First-principles data

Formula; Symmetry; Functional; ΔEf [eV per atom]
Tl2RhF8; C2/m; DFT (r2SCAN); -1.9